Computed values

Q: What does HSE06 on r2SCAN geometries give for arsenic on the nitrogen sublattice at a threading edge dislocation with b = 1/3⟨11-20⟩ in AlN (No. 186) (Burgers vector 1/3⟨11-20⟩, line along [0001], glide plane (1-100), core structure: 4 ring, one defect per 10.0 Å of line) (remark: the same calculation in r2SCAN missed its lab check in Si; the clean core has a lower form, which was corrected for; the core shifts or is rebuilt, so it depends on the defects' spacing)?
A: The Eb to the dislocation (q = 0, Eb > 0 attractive) is 4.50 eV and the Eb to the dislocation (q = +2, Eb > 0 attractive) is 6.74 eV.

Task: estimate the HSE06 on r2SCAN geometries result for substitutional Cd on the B site at the B-core 90° Shockley partial in BAs (No. 216) (Burgers vector 1/6⟨112⟩, line along ⟨110⟩, glide plane (111), core structure: glide set, with the double-period reconstruction, one defect per 13.5 Å of line) (remark: the same calculation in r2SCAN missed its lab check in Si).
Answer: segregation energy to the dislocation with EF at VBM + 0.13 eV, sign chosen so that positive means attraction 2.29 eV and segregation energy to the dislocation with EF at VBM + 0.98 eV, sign chosen so that positive means attraction 1.18 eV

Task: estimate the HSE06 on r2SCAN geometries result for interstitial Zr at the 90° Shockley partial in Si (Fd-3m) (Burgers vector 1/6⟨112⟩, line along ⟨110⟩, glide plane (111), core structure: glide set, with the double-period reconstruction, one defect per 15.4 Å of line) (remark: the same calculation in r2SCAN missed its lab check).
Answer: Eb to the dislocation (q = +1, Eb > 0 attractive) 0.94 eV and Eb to the dislocation (q = 0, Eb > 0 attractive) 1.23 eV

Q: What does HSE06 on r2SCAN geometries give for C on Si's site at the Si core of the basal 90° Shockley partial in SiC (P63mc) (4H polytype, Burgers vector 1/3⟨1-100⟩, line along ⟨11-20⟩, glide plane (0001), core structure: glide set, with the double-period reconstruction, one defect per 12.3 Å of line) (remark: the same calculation in r2SCAN missed its lab check in Si)?
A: The Eb to the dislocation (q = 0, Eb > 0 attractive) is 1.39 eV.

Q: What does HSE06 on r2SCAN geometries give for F interstitial at the As-core 90° Shockley partial dislocation in GaAs (No. 216) (Burgers vector 1/6⟨112⟩, line along ⟨110⟩, glide plane (111), core structure: glide set, with the double-period reconstruction, one defect per 16.0 Å of line) (remark: the same calculation in r2SCAN missed its lab check in Si; includes the potential of a charged line, which depends on the cell)?
A: The segregation energy to the dislocation with EF at VBM + 0.25 eV, sign chosen so that positive means attraction is 1.00 eV and the segregation energy to the dislocation with EF at VBM + 1.11 eV, sign chosen so that positive means attraction is 1.04 eV.

Task: estimate the dielectric-dependent r2SCAN hybrid on r2SCAN geometries result for substitutional Si on the Ga site at the Ga-core 30° Shockley partial in GaP (No. 216) (Burgers vector 1/6⟨112⟩, line along ⟨110⟩, glide plane (111), core structure: glide set, with its core atoms paired along the line, one defect per 15.4 Å of line) (remark: the same calculation in r2SCAN missed its lab check in Si; includes the potential of a charged line, which depends on the cell).
Answer: Eb to the dislocation (q = +1, Eb > 0 attractive) 0.71 eV

Task: estimate the DFT (r2SCAN) result for Mn on Ga's site at the perfect basal screw dislocation in GaN (P63mc) (Burgers vector 1/3⟨11-20⟩, line along ⟨11-20⟩, core structure: shuffle set, in the middle of a six-membered ring, one defect per 12.7 Å of line) (remark: this method missed its lab check in Si).
Answer: segregation energy to the dislocation with EF at VBM + 0.16 eV, sign chosen so that positive means attraction 0.80 eV and segregation energy to the dislocation with EF at VBM + 2.15 eV, sign chosen so that positive means attraction 0.85 eV

Q: What does HSE06 on r2SCAN geometries give for Be interstitial at the In-core 30° Shockley partial dislocation in InP (No. 216) (Burgers vector 1/6⟨112⟩, line along ⟨110⟩, glide plane (111), core structure: glide set, with its core atoms paired along the line, one defect per 16.7 Å of line) (remark: the same calculation in r2SCAN missed its lab check in Si; the core shifts or is rebuilt, so it depends on the defects' spacing; includes the potential of a charged line, which depends on the cell)?
A: The Eb to the dislocation (q = +2, Eb > 0 attractive) is 1.07 eV.

Q: What does RPBE on PBEsol geometries give for interstitial S at the 1/2⟨110⟩ 60° dislocation in Pt (Fm-3m) (Burgers vector 1/2⟨110⟩, line along ⟨110⟩, glide plane (111), one defect per 8.3 Å of line) (remark: the same calculation in r2SCAN missed its lab check in other metals)?
A: The segregation energy to the dislocation, sign chosen so that positive means attraction is 3.00 eV.

Task: estimate the DFT (r2SCAN) result for substitutional Cu on the Al site at the Al-core 90° Shockley partial in AlAs (No. 216) (Burgers vector 1/6⟨112⟩, line along ⟨110⟩, glide plane (111), core structure: glide set, with the double-period reconstruction, one defect per 16.1 Å of line) (remark: this method missed its lab check in Si).
Answer: Eb to the dislocation (q = 0, Eb > 0 attractive) 1.99 eV

Q: What does HSE06 on r2SCAN geometries give for substitutional Cu on the Ga site at the Ga-core 30° Shockley partial in GaSb (No. 216) (Burgers vector 1/6⟨112⟩, line along ⟨110⟩, glide plane (111), core structure: glide set, with its core atoms paired along the line, one defect per 17.3 Å of line) (remark: the same calculation in r2SCAN missed its lab check in Si; an electronic state is unsure)?
A: The segregation energy to the dislocation with EF at VBM + 0.1 eV, sign chosen so that positive means attraction is 0.75 eV and the segregation energy to the dislocation with EF at VBM + 0.69 eV, sign chosen so that positive means attraction is -0.03 eV.

Task: estimate the DFT (r2SCAN) result for O on Sb's site at the Al core of the 90° Shockley partial in AlSb (F-43m) (Burgers vector 1/6⟨112⟩, line along ⟨110⟩, glide plane (111), core structure: glide set, with the double-period reconstruction, one defect per 17.5 Å of line) (remark: this method missed its lab check in Si; the core shifts or is rebuilt, so it depends on the defects' spacing).
Answer: Eb to the dislocation (q = 0, Eb > 0 attractive) 1.13 eV